DFT results

- diamond-cubic germanium, (S_Ge + v_Ge) complex, at the measured lattice, charge -1, spin 1/2, about Cs symmetry, nucleus: Ge with 4 Ge at 2.45 to 2.51 Å, 4.44 Å from the atom with the most spin, mean of 2 alike: PBEsol on HSE06 geometries (remark: probably depends on the cell's size; sensitive to the k-mesh; the isotropic part lacks core polarization) isotropic ⁷³Ge hyperfine coupling a -6.54 MHz, axial ⁷³Ge hyperfine coupling b (A∥ = a + 2b) -0.83 MHz